We ran r²SCAN on Ag₇Zn (Fm3̄m) and found that its E_f is 0.00 eV atom⁻¹.
We ran r2SCAN+rVV10 on C₁₂H₁₀N₂PtS₂ (C2/c) and found that its DOS effective mass md* of the conduction band is 5.6 m₀, its NC (300 K) is 3.3e+20 cm⁻³, its E_CB2 − E_CB1 is 0.00 eV, its mh* is 4.6 m₀, its density-of-states mass md* for holes is 4.5 m₀ and its NV (300 K) is 2.4e+20 cm⁻³.